Calculated properties

antimony-doped ZrO$_2$, antipolar orthorhombic phase (Pbca), 12.5% of cation sites doped, 3.12% of oxygen sites vacant as compensation, stress-free, one quasi-random Zr28Sb4O62 cell
functional: LDA
remark: not checked against measurements
pseudocubic short-axis length: 5.038 Å
pseudocubic lattice parameter b$_{pc}$, with a$_{pc}$ ≤ b$_{pc}$ ≤ c$_{pc}$: 5.083 Å
longest pseudocubic lattice parameter: 5.219 Å

monoclinic (P21/c) Hf0.5Zr0.5O2 with Ni on 9.38% of the cation sites and compensating vacancies on 4.69% of the O sites, stress-free, one quasi-random Zr15Hf14Ni3O61 cell
functional: PBEsol
remark: not checked against measurements
pseudocubic short-axis length: 5.121 Å
pseudocubic lattice parameter b$_{pc}$, with a$_{pc}$ ≤ b$_{pc}$ ≤ c$_{pc}$: 5.154 Å
longest pseudocubic lattice parameter: 5.291 Å

In-substituted m-phase ZrO$_2$ (P21/c) with an In cation fraction of 6.25% and a compensating O-vacancy fraction of 1.56%, stress-free, one quasi-random Zr30In2O63 cell
functional: LDA
remark: not checked against measurements
pseudocubic short-axis length: 5.097 Å
pseudocubic lattice parameter b$_{pc}$, with a$_{pc}$ ≤ b$_{pc}$ ≤ c$_{pc}$: 5.177 Å
longest pseudocubic lattice parameter: 5.254 Å

calcium-doped Hf$_{0.5}$Zr$_{0.5}$O$_2$, antipolar orthorhombic phase (Pbca), 3.12% of cation sites doped, 1.56% of oxygen sites vacant as compensation, clamped to the polar phase's (111) plane at -3% biaxial strain, in its own lowest orientation, one quasi-random Zr16Hf15CaO63 cell
functional: PBEsol
remark: not checked against measurements
pseudocubic short-axis length: 4.966 Å
pseudocubic lattice parameter b$_{pc}$, with a$_{pc}$ ≤ b$_{pc}$ ≤ c$_{pc}$: 5.035 Å
longest pseudocubic lattice parameter: 5.181 Å